Computed values

| Compound | Symmetry | System | observed | Functional | Remark | Result |
|---|---|---|---|---|---|---|
| W2AlN3 | Immm | at 4 GPa | - | DFT (PBEsol) | - | lattice constant a 2.818 Å; lattice constant b 4.137 Å; lattice constant c 9.592 Å; density 12.97 g/cm³; mean distance to the nearest neighbour 2.021 Å; shortest distance from W to its first shell of neighbours 2.111 Å |
| BeSe | F4̄3m, no. 216 | using the BeS cell parameters | - | r2SCAN+D4 | - | Poisson's ratio (Hill average) 0.300; longitudinal speed of sound in a polycrystal 6.915 km/s; transverse speed of sound in a polycrystal 3.698 km/s; elastic Debye temperature 506.5 K |
| ordered TiSi₀.₅Ge₀.₅ | Immm, no. 71 | - | - | r2SCAN meta-GGA | - | formation energy -0.49 eV/atom |
| CdCuS2 | P3m1 | - | - | AM05 | - | lowest optical phonon at the zone centre (negative if imaginary) 51.98 cm⁻¹ |
| NiPdZn₂ | P4/mmm, no. 123 | - | - | SevenNet-0 (machine-learned potential) | - | formation energy -0.41 eV/atom |
| ordered Ge₀.₅Sn₂.₅C | R3m, no. 160 | - | - | DFT (PBEsol) | - | density 6.604 g/cm³; mean distance to the nearest neighbour 2.407 Å; lattice constant a 3.512 Å; lattice constant c 48.75 Å; mean distance from the Sn site to its first shell of neighbours 2.763 Å |
| KO₆Sn₂Y | P4/mmm, no. 123 | - | - | DFT (PBEsol) | - | formation energy -2.15 eV/atom |
| GaInLi₂O₄ | C2/m, no. 12 | - | - | DFT (PBEsol) | - | formation energy -1.89 eV/atom |
| GaB2N2P | P3m1 | at 15 GPa | - | DFT-LDA | without LO-TO splitting | highest zone-center phonon frequency 1164 cm-1 |
| ordered Ga₀.₅Sc₀.₅N | Pmc2₁, no. 26 | - | - | SevenNet-l3i5 (machine-learned potential) | - | formation energy -1.05 eV/atom |
| C₅Si₃Ta₂ | P3m1, no. 156 | -0.75% [0001] uniaxial strain | - | DFT (PBE) | - | mean transverse strain 0.183 % |
| ordered Cd₀.₅Zn₀.₅Se | P4̄m2, no. 115 | ε_biax = +3% in the (001) plane | - | DFT (PBEsol) | - | volume 25.5 Å³/atom |
| KSrCO3F | P-6m2 | +1% biaxial strain in the (11-20) plane | - | DFT (PBE) | - | energy relative to the unstrained cell 0.605 meV/atom; mean in-plane stress, positive in tension 0.811 GPa |
| Ag₄S₂Se₂Ti | P4̄2₁m, no. 113 | - | - | r2SCAN meta-GGA | - | calculated band gap 1.40 eV |
| C₃Ge₃Si₄Sn₂ | Cm, no. 8 | ε_biax = +1.2% in the (010) plane | - | r2SCAN meta-GGA | - | energy relative to the unstrained cell 3.623 meV/atom; mean in-plane stress, positive in tension 2.834 GPa |
| trigonal Te | P3₁21, no. 152 | - | a = 4.45, c = 5.88 Å (A8), density 6.232 g/cm³ (rhombohedral) | PBE+D3(BJ) | - | lattice constant a 4.315 Å; lattice constant c 5.967 Å; density 6.606 g/cm³; mean distance to the nearest neighbour 2.916 Å; shortest distance from Te to its first shell of neighbours 2.916 Å; longest distance from Te to its first shell of neighbours 2.916 Å |